Simulation summary

With DFT (PBEsol), we obtain for a (001)-oriented CrB-type calcium monosilicide surface (thickness t = 3.9 Å) a mean NN distance of 2.657 Å, a separation of the film's two opposite outermost atomic planes of 2.095 Å and a minimum atomic pair distance r$_{min}$ of 2.315 Å.
Calculations on a (110)-oriented Ta$_{2}$NbC$_{3}$ surface [I4/mmm] (thickness t = 6.7 Å) with DFT (PBE) yield a mean NN distance of 2.158 Å, a separation of the film's two opposite outermost atomic planes of 4.688 Å and a minimum atomic pair distance r$_{min}$ of 2.086 Å.
With PBE+D3(BJ), we obtain for a sheet of YNbSe$_{4}$ [P2/m] (number of layers: 1) a mean NN distance of 2.634 Å, a geometric thickness (center to center of the outermost atoms) of 3.254 Å, a lattice constant a of 3.692 Å and a b of 6.680 Å.
With DFT (PBE), we obtain for a (101)-oriented tetragonal YBa$_{2}$Cu$_{3}$O$_{6}$ surface [P4/mmm] (thickness t = 3.7 Å) a mean NN distance of 2.019 Å, a separation of the film's two opposite outermost atomic planes of 2.476 Å and a minimum atomic pair distance r$_{min}$ of 1.757 Å.
Calculations on a (110)-oriented NiCu$_{2}$ surface [C2/m] (thickness t = 4.9 Å) with DFT (PBE) yield a mean NN distance of 2.436 Å, a separation of the film's two opposite outermost atomic planes of 3.928 Å and a minimum atomic pair distance r$_{min}$ of 2.367 Å.
With PBE+D3(BJ), we obtain for a sheet of Mo$_{3}$SSe$_{3}$Te$_{2}$ [Cm] (2-layer stack) a mean NN distance of 2.525 Å, a geometric thickness (center to center of the outermost atoms) of 10.34 Å and a mean layer spacing of 6.622 Å.
Calculations on the (100) surface of KIn4 [I4/mmm] (4.9 Å film) with DFT (PBE) yield a mean NN distance of 3.135 Å, a separation of the film's two opposite outermost atomic planes of 2.525 Å and a minimum atomic pair distance r$_{min}$ of 2.912 Å.
Calculations on the (110) surface of Hf3TiCN3 [P4mm] (6.8 Å film) with DFT (PBE) yield a mean NN distance of 2.163 Å, a separation of the film's two opposite outermost atomic planes of 4.726 Å and a minimum atomic pair distance r$_{min}$ of 2.030 Å.
Calculations on a sheet of PdTa$_{2}$S$_{2}$Se$_{4}$ [Cm] (number of layers: 1) with PBE+D3(BJ) yield a mean NN distance of 2.478 Å, a geometric thickness (center to center of the outermost atoms) of 3.751 Å, a lattice constant a of 3.320 Å and a b of 18.61 Å.
With DFT-LDA, we obtain for a (010) slab of sinoite (disilicon dinitride oxide) (thickness t = 11.0 Å) a mean NN distance of 1.647 Å, a separation of the film's two opposite outermost atomic planes of 9.661 Å and a minimum atomic pair distance r$_{min}$ of 1.602 Å.
Calculations on a (11-20)-oriented LuY$_{2}$Ni$_{3}$Sb$_{3}$ surface [P3m1] (thickness t = 9.0 Å) with DFT (PBE) yield a mean NN distance of 2.628 Å, a separation of the film's two opposite outermost atomic planes of 6.967 Å and a minimum atomic pair distance r$_{min}$ of 2.544 Å.
With DFT (PBEsol), we obtain for a (110)-oriented CoNi$_{3}$B$_{2}$ surface [Fmm2] (thickness t = 3.6 Å) a mean NN distance of 1.938 Å, a separation of the film's two opposite outermost atomic planes of 2.565 Å and a minimum atomic pair distance r$_{min}$ of 1.863 Å.
With DFT (PBE), we obtain for a (100)-oriented Mo$_{2}$CoS$_{4}$ surface [C2/m] (thickness t = 11.3 Å) a mean NN distance of 2.280 Å, a separation of the film's two opposite outermost atomic planes of 10.29 Å and a minimum atomic pair distance r$_{min}$ of 2.204 Å.
Calculations on a (001)-oriented Zr$_{2}$N$_{2}$O surface [Pnma] (thickness t = 8.4 Å) with DFT (PBEsol) yield a mean NN distance of 2.036 Å, a separation of the film's two opposite outermost atomic planes of 7.692 Å and a minimum atomic pair distance r$_{min}$ of 1.911 Å.
Calculations on a (001)-oriented Ru$_{3}$Rh surface [Cmcm] (thickness t = 8.6 Å) with DFT (PBE) yield a mean NN distance of 2.595 Å, a separation of the film's two opposite outermost atomic planes of 6.459 Å and a minimum atomic pair distance r$_{min}$ of 2.574 Å.
With DFT (PBE), we obtain for a (100)-oriented Pb$_{2}$SnTiO$_{6}$ surface [I4/m] (thickness t = 5.7 Å) a mean NN distance of 1.994 Å, a separation of the film's two opposite outermost atomic planes of 4.450 Å and a minimum atomic pair distance r$_{min}$ of 1.831 Å.
With DFT (PBEsol), we obtain for a (110)-oriented chalcopyrite copper indium telluride surface (thickness t = 6.5 Å) a mean NN distance of 2.581 Å, a separation of the film's two opposite outermost atomic planes of 4.770 Å and a minimum atomic pair distance r$_{min}$ of 2.505 Å.
Calculations on a (001)-oriented W$_{2}$MoSi$_{6}$ surface [C222] (thickness t = 19.8 Å) with DFT (PBEsol) yield a mean NN distance of 2.514 Å, a separation of the film's two opposite outermost atomic planes of 17.70 Å and a minimum atomic pair distance r$_{min}$ of 2.428 Å.
With DFT (PBEsol), we obtain for the (100) surface of Ga3NSb2 [I-4m2] (5.8 Å film) a mean NN distance of 2.301 Å, a separation of the film's two opposite outermost atomic planes of 4.856 Å and a minimum atomic pair distance r$_{min}$ of 1.908 Å.
With DFT (PBE), we obtain for the (010) surface of FeTeS [Pmn21] (9.7 Å film) (remark: doubtful) a mean NN distance of 2.267 Å, a separation of the film's two opposite outermost atomic planes of 10.89 Å and a minimum atomic pair distance r$_{min}$ of 2.118 Å.
With DFT (PBEsol), we obtain for the (110) surface of Li3Cd [Fm-3m] (7.0 Å film) a mean NN distance of 2.762 Å, a separation of the film's two opposite outermost atomic planes of 4.698 Å and a minimum atomic pair distance r$_{min}$ of 2.704 Å.
With DFT (PBEsol), we obtain for the (100) surface of LiFeP [P4/nmm] (5.5 Å film) (remark: doubtful) a mean NN distance of 2.290 Å, a separation of the film's two opposite outermost atomic planes of 3.704 Å and a minimum atomic pair distance r$_{min}$ of 2.128 Å.
Calculations on a (11-20)-oriented Ti$_{4}$CrFe$_{2}$Ni surface [R3m] (thickness t = 4.2 Å) with DFT (PBE) (remark: doubtful) yield a mean NN distance of 2.382 Å, a separation of the film's two opposite outermost atomic planes of 2.166 Å and a minimum atomic pair distance r$_{min}$ of 2.334 Å.
With r2SCAN meta-GGA, we obtain for the (100) surface of RbO [Immm] (10.4 Å film) a mean NN distance of 2.150 Å, a separation of the film's two opposite outermost atomic planes of 8.283 Å and a minimum atomic pair distance r$_{min}$ of 1.515 Å.
Calculations on a (10-10)-oriented MnNiTe$_{2}$ surface [P-3m1] (thickness t = 6.9 Å) with DFT (PBEsol) yield a mean NN distance of 2.586 Å, a separation of the film's two opposite outermost atomic planes of 5.726 Å and a minimum atomic pair distance r$_{min}$ of 2.561 Å.
Calculations on a (010)-oriented ordered Sb$_{2}$Se$_{0.5}$Te$_{2.5}$ surface [Cm] (thickness t = 8.5 Å) with DFT (PBE) yield a mean NN distance of 2.769 Å, a separation of the film's two opposite outermost atomic planes of 9.241 Å and a minimum atomic pair distance r$_{min}$ of 2.584 Å.
Calculations on a (11-20)-oriented CuPt-ordered GaAs$_{0.5}$Sb$_{0.5}$ surface (thickness t = 6.3 Å) with DFT (PBE) yield a mean NN distance of 2.539 Å, a separation of the film's two opposite outermost atomic planes of 4.937 Å and a minimum atomic pair distance r$_{min}$ of 2.471 Å.
With r2SCAN+D3(BJ), we obtain for a sheet of WMo3S8 [Cm] (2 layers) a mean NN distance of 2.400 Å, a geometric thickness (center to center of the outermost atoms) of 9.307 Å and a mean layer spacing of 6.193 Å.
With rev-vdW-DF2, we obtain for a sheet of GeBiSbTe4 [R3m] (2 layers) a mean NN distance of 3.024 Å, a geometric thickness (center to center of the outermost atoms) of 24.75 Å and a mean layer spacing of 13.79 Å.
With DFT (PBEsol), we obtain for the (101) surface of MgHg2 [I4/mmm] (10.5 Å film) a mean NN distance of 2.928 Å, a separation of the film's two opposite outermost atomic planes of 9.182 Å and a minimum atomic pair distance r$_{min}$ of 2.900 Å.
With DFT (PBE), we obtain for a (010) slab of ZrP$_{2}$ (zirconium diphosphide) [Pnma] (thickness t = 7.0 Å) a mean NN distance of 2.452 Å, a separation of the film's two opposite outermost atomic planes of 5.715 Å and a minimum atomic pair distance r$_{min}$ of 2.257 Å.
With DFT (PBEsol), we obtain for a (11-20)-oriented ordered GaAs$_{0.4}$Sb$_{0.6}$ surface [R3m] (thickness t = 8.4 Å) a mean NN distance of 2.545 Å, a separation of the film's two opposite outermost atomic planes of 7.208 Å and a minimum atomic pair distance r$_{min}$ of 2.441 Å.